crystal & space group & method & remark & energy relative to the Pmn21 structure [meV/atom] \\
\hline
ZrTiSi2 & #26 & HSE06 hybrid DFT & doubtful: it includes the strain energy of another functional's geometry & 24.14 \\